Calculated properties

β-Si3N4 (space group P63/m), interstitial Pt, charge -1, spin 1/2, about C3h symmetry, nucleus: N with 3 Si at 1.73 to 1.74 Å, 5.42 Å from the atom with the most spin, mean of 6 alike
functional: DFT-HSE06
remark: this charge is never the stable one
nitrogen-14 hyperfine interaction tensor eigenvalue closest to zero: 0.84 MHz
¹⁴N HFC principal value Aii (second largest in magnitude): 0.85 MHz
principal ¹⁴N hyperfine coupling constant of largest magnitude: 1.18 MHz
part of the ¹⁴N hyperfine constant a_iso due to core-electron spin polarization: -0.06 MHz

Si2N2O (space group Cmc21), point defect N_{O}, charge +1, spin 1, about Cs symmetry, nucleus: N with 2 Si at 1.77 Å, part of the defect and with the most spin
functional: DFT-HSE06
remark: HSE06, which gave the structure, may spread the hole too far
nitrogen-14 hyperfine interaction tensor eigenvalue closest to zero: -16.7 MHz
¹⁴N HFC principal value Aii (second largest in magnitude): 40.5 MHz
principal ¹⁴N hyperfine coupling constant of largest magnitude: 42.6 MHz
part of the ¹⁴N hyperfine constant a_iso due to core-electron spin polarization: -38.3 MHz

wurtzite GaN (space group P63mc), Ga on N's site, charge +3, spin 1/2, about Cs symmetry, nucleus: N with 4 Ga at 1.93 to 1.96 Å, 2.91 Å from the atom with the most spin, mean of 2 alike
functional: DFT-HSE06
remark: this charge is never the stable one
nitrogen-14 hyperfine interaction tensor eigenvalue closest to zero: 20.4 MHz
¹⁴N HFC principal value Aii (second largest in magnitude): 20.6 MHz
principal ¹⁴N hyperfine coupling constant of largest magnitude: 35.2 MHz
part of the ¹⁴N hyperfine constant a_iso due to core-electron spin polarization: -4.62 MHz